Calculated properties

When a single Re atom adsorbed on a free-standing 1H-MoS2 monolayer containing one substitutional Nb at one Mo site (adsorbed state, 81-atom supercell of the sheet) is calculated with HSE06+rVV10 on r2SCAN+rVV10 geometries, the highest filled level relative to the vacuum (on the atom's side) is -5.43 eV and the lowest empty level relative to the vacuum (on the atom's side) is -4.26 eV. We ran HISS on N_i point defect near the interface of a-HfO2 on a-In3GaZn2O8 (0.6 Å into the amorphous In3GaZn2O8 from interface 2, bonded to 2 O at charge +3, bonded to 2 Hf + 1 In + 1 O at charge -1, Fermi level at the VBM of amorphous In3GaZn2O8, against N2 molecules) (remark: one site in one model; includes a wider rearrangement of the stack; not converged with the cell's size; not checked against measurements) and found that its formation energy (charge +3) is -3.04 eV, its formation energy (charge +2) is -1.40 eV and its formation energy (charge +1) is 0.99 eV. We ran r2SCAN ΔSCF on r2SCAN+rVV10 geometries on a surface Ga atom (bonded to 3 N, and to C of the adsorbate; 1.7 Å below the adsorbate-free surface's top heavy atom) beside reacted CO (turned into CH2NO (with NH2 from the slab, on Ga)) on GaN(10-10) with one NH2 adsorbed at each top-layer Ga site and one H at each top-layer N site (adsorption density 1.01 nm⁻²) (remark: its lab check passed, but had no case like this; other products may be lower) and found that its core-level Ga 2p3/2 binding-energy shift (relative to the substrate's own line) is 0.09 eV, its initial-state part of the Ga 2p3/2 shift (relative to the substrate's own line) is 0.06 eV and its final-state (screening) part of the Ga 2p3/2 shift (relative to the substrate's own line) is 0.03 eV. When NF3 adsorbed on bare hexagonal La2O3(0001) (coverage 0.83 per nm², intact) is calculated with RPBE-D3//r2SCAN+rVV10 (remark: not checked against measurements; at best metastable, as a reacted form is lower in r2SCAN+rVV10), the adsorption energy (negative if bound) is -0.15 eV. We ran r2SCAN on heavily beryllium-doped AlSb (F-43m, 1.1×10²¹ dopant atoms/cm³ on 6.25% of the aluminum sites) (regular array of uncharged dopant atoms, r2SCAN+rVV10-optimized cell of the undoped host, spin-orbit effects omitted) (remark: the same calculation in HSE06 missed its lab check) and found that its optical effective mass (undoped host with as many holes in rigid bands) is 0.443 m_e and its unscreened plasma energy (undoped host with as many holes in rigid bands) is 1.83 eV. When the gas-phase reaction Hf(MeCp)2(CH3)2 + Si(OH)(NH2)3 → Hf(OSi(NH2)3)(MeCp)2(CH3) + CH4 (second reactant: a molecular model of a silanol on nitride; surface modeled: silicon nitride) is calculated with PW6B95-D3(BJ)//ωB97X-D3(BJ) (remark: not checked against measurements), the reaction enthalpy at 298 K is -202.7 kJ/mol. When a surface Si atom (bonded to 4 Si; 1.0 Å below the adsorbate-free surface's top heavy atom) beside reacted AlMe2Cl (split into CH3AlCl (on Si) and CH3 (on Si)) on clean Si(111)(2×2), adatom–rest-atom model (adsorption density 0.65 nm⁻²) is calculated with r2SCAN ΔSCF on r2SCAN+rVV10 geometries (remark: its lab check passed, but had no case like this; the real surface's full reconstruction is left out; other products may be lower), the core-level Si 2p3/2 binding energy (from the vacuum level of the adsorbate-free surface, calibrated to one measured line) is 104.50 eV, the core-level Si 2p3/2 binding-energy shift (relative to the substrate's own line) is 0.42 eV, the initial-state part of the Si 2p3/2 shift (relative to the substrate's own line) is 0.51 eV and the final-state (screening) part of the Si 2p3/2 shift (relative to the substrate's own line) is -0.09 eV. When a Ga vacancy near the SiO2/GaN(1-100) interface (0.6 Å from interface 2 on the GaN side, at a site with 3 N and 1 O nearest neighbours) is calculated with HSE06 (remark: one site in one model; a metastable level; includes a wider rearrangement of the stack; the carrier is trapped on other atoms nearby; not converged with the cell's size; this method missed its lab check; includes rebonding), the vertical level above valence band of GaN (charge +3 to +2) is 2.50 eV, the relaxation energy after the vertical transition (charge +3 to +2) is 1.41 eV, the vertical level above valence band of GaN (charge +2 to +3) is -0.14 eV, the relaxation energy after the vertical transition (charge +2 to +3) is 1.23 eV and the mass-weighted displacement ΔQ between the charge states (+3/+2) is 17.4 amu^½ Å. When a parallel bilayer of GaSe-type InS in AbbA AbbA stacking (bottom-up stacking notation, uppercase anions) is calculated with rev-vdW-DF2 (remark: not checked against measurements), the energy relative to AbbA BccB stacking is 86.86 meV per unit cell and the interlayer spacing between the facing atomic planes is 3.689 Å. When vacancy-mediated Ga diffusion in ScAl intermetallic (Pm-3m) (substituting for Al, as a complex with a vacant Al site) is calculated with r2SCAN, the Bader charge of Ga (in the lowest state) is -1.70 e, the magnetic moment of Ga (in the lowest state) is 0 μB, the relaxation volume (in the lowest state) is -4.7 Å³, the shortest Ga-Sc distance (in the lowest state) is 2.84 Å and the shortest Ga-Al distance (in the lowest state) is 3.39 Å. When C on O's site in alpha-Al2O3 (R-3c) (net spin 2 μB at charge 0 and 1 μB at charge -1) is calculated with r2SCAN (remark: such barriers missed their lab check, and real ones can be far lower), the classical capture barrier from the configuration-coordinate curves (electron capture at charge 0) is 1.33 eV, the Marcus capture barrier (electron capture at charge 0) is 1.37 eV, the classical capture barrier from the configuration-coordinate curves (hole capture at charge -1) is 0.60 eV and the Marcus capture barrier (hole capture at charge -1) is 0.48 eV. When an O vacancy near the interface of orthorhombic HfO2(100) on amorphous SiO2 (5.7 Å into the amorphous SiO2 from interface 1, at a site bonded to 2 Si) is calculated with HISS (remark: one site in one model; includes a wider rearrangement of the stack; not converged with the cell's size; the same calculation in HSE06 missed its lab check), the transition level above valence band of orthorhombic HfO2 (0/-2) is 6.10 eV. When substitutional La on an Al site near the amorphous Al2O3/amorphous InGa3Zn2O8 interface (0.4 Å deep in the a-InGa3Zn2O8 layer measured from interface 1, bonded to 5 O) is calculated with HISS (remark: one site in one model; shallow levels aren't counted; includes a wider rearrangement of the stack), the stable charge with the Fermi level at the VBM of amorphous InGa3Zn2O8 is 2 e and the stable charge with the Fermi level at the CBM of amorphous InGa3Zn2O8 is 0.00 e. When calcium-doped ZnO, hexagonal BN-like polymorph with planarity enforced, 16.7% cation-site doping (no applied stress, one SQS realization with cell contents Zn40Ca8O48) is calculated with r2SCAN (remark: not checked against measurements), the lattice constant a is 3.498 Å and the lattice constant c is 4.549 Å. When Sn replacing Mg in rock-salt MgO (net spin moment: 0 μB for charge +2, 1 μB for charge +1) is calculated with DD-r2SCAN (remark: one charge is never the lowest (negative U)), the transition level above valence band (+2/+1) is 6.01 eV and the transition level below conduction band (+2/+1) is 2.61 eV. We ran r2SCAN+rVV10//rev-vdW-DF2 on Al(CH3)3I* splitting into Al(CH3)2I* and CH3* on the (110) facet of D0₂₃-ZrAl3, Al-terminated (remark: this method puts whole depositions too far uphill; an adsorbate has partly split) and found that its reaction energy (each species adsorbed separately) is -0.51 eV. When gaseous C2H5Br (name: bromoethane) is calculated with G0W0@ωB97X-D3(BJ)//ωB97X-D3(BJ) (remark: not checked against measurements), the binding energy of occupied level 7 (counted from the highest, with levels of like energy grouped) is 20.7 eV, the binding energy of occupied level 8 (counted from the highest, with levels of like energy grouped) is 23.5 eV and the binding energy of occupied level 9 (counted from the highest, with levels of like energy grouped) is 25.9 eV. When the reaction CH2C(O)CHC(O)O* → CHC(O)CHC(O)O* + H* on Pt(111) is calculated with harmonic transition-state theory on r2SCAN+rVV10//rev-vdW-DF2 (remark: the same calculation in rev-vdW-DF2 missed its lab check on barriers), the log10 of the forward rate constant in s⁻¹ (200 °C) is 4.6, the log10 of the forward rate constant in s⁻¹ (300 °C) is 6.1, the log10 of the forward rate constant in s⁻¹ (400 °C) is 7.1 and the log10 of the backward rate constant in s⁻¹ (300 °C, per site at unit coverages) is 6.3. We ran PBEsol ΔSCF on r2SCAN+rVV10 geometries on a C atom (in C6H18N3Ti; bonded to 3 H and N; one of 6 alike) of reacted Ti(NMe2)4 (split into C6H18N3Ti (on O and Zn) and C2H6N (on Ga)) on bare amorphous InGaZnO4 (coverage 0.86 per nm²) (remark: not checked against measurements; one small patch, and a learned potential made the glass; other products may be lower) and found that its core-level C 1s binding-energy shift (relative to C bonded to 3 H and N in gaseous Ti(NMe2)4, a mean over 8 such atoms) is 0.88 eV. When the reaction I* + H* → HI(g) (recombinative desorption) at neighbouring atoms of two dimers in one row (Si-I and Ge-H) on Si(001)-(2×1) reconstructed surface with no other adsorbates (simulation box cross-sectional area: 2.36 nm2) is calculated with rev-vdW-DF2//r2SCAN+rVV10 (remark: r2SCAN+rVV10 missed its lab check on barriers; a state with two lone dangling bonds may have a lower, spin-polarized form; no saddle was found), the activation barrier is 1.99 eV. When Nb replacing Sb in rhombohedral Sb2Te3 (chemical potentials referenced to the elemental phases) is calculated with r2SCAN+rVV10 with HSE06 band edges (remark: an unsure finite-size correction; not checked against measurements), the formation energy with Fermi level in mid gap is -0.23 eV and the most stable charge with Fermi level in mid gap is 0.00 e. We ran r2SCAN on F replacing S next to P replacing S in molybdenite (MoS2) (P63/mmc) (2H phase, at the experimental lattice parameters, q = 0) (remark: such values missed their lab check, which had only other elements) and found that its initial-state S 2p binding-energy shift from the perfect crystal (one atom 5.6 Å from the defect's centre) is 0.16 eV. We ran PBE0-D3(BJ)//ωB97X-D3(BJ) on the Cl⁻ + WCl4(NiPr2)⁺ ion-pair channel of gas-phase WCl5(NiPr2) under electron impact (remark: not checked against measurements) and found that its thermochemical threshold energy at 0 K is 5.80 eV. We ran ωB97M-V//ωB97X-D3(BJ) on the product complex of the gas-phase protolysis RhCp(CO)2 + CH3CH2OH → Rh(CH3CH2O)(CO)2 + CpH (singlet spin state) (remark: not checked against measurements) and found that its enthalpy at 298 K relative to the separated reactants is 73.8 kJ/mol.